Simulation summary

BaY3(BO3)4 [R32, No. 155] by r2SCAN meta-GGA -> Ba 5d projected DOS at the Fermi level (states/eV per Ba atom) 0.074, Y 4d projected DOS at the Fermi level (states/eV per Y atom) 0.072, B 2p projected DOS at the Fermi level (states/eV per B atom) 0.007, O 2p projected DOS at the Fermi level (states/eV per O atom) 0.72
ZrCr2 [Cmcm, No. 63] by r2SCAN meta-GGA -> Zr 4d projected DOS at the Fermi level (states/eV per Zr atom) 0.67, Cr 3d projected DOS at the Fermi level (states/eV per Cr atom) 0.59